DFT (r2SCAN) gives an isolated As solute atom in tetragonal Hf₅BN₄ (I4/m, #87) a heat of solution of As on N's site of 1.16 eV, a heat of solution of As on N's site at saturation of 3.19 eV and a change of volume by one atom of As on N's site of 15.5 Å³.

DFT (r2SCAN) gives an isolated As solute atom in delta′-NbN a heat of solution of As on N's site of 3.74 eV, a heat of solution of As on N's site at saturation of 4.79 eV and a change of volume by one atom of As on N's site of 14.2 Å³.